| compound | space group | system | theory | result |
|---|---|---|---|---|
| monoclinic Y$_{2}$S$_{2}$Se | No. 12 | - | SOGGA11 | volume 27.8 Å³ per atom |
| trippkeite (copper(II) metaarsenite) | - | -0.75% biaxial strain in the (110) plane | r2SCAN+D3(BJ) | hole mass (harmonic mean over directions) 2.479 m_e; largest spin moment on one atom 0.674 μB; energy relative to the unstrained cell 0.876 meV/atom; mean in-plane stress, positive in tension -1.071 GPa |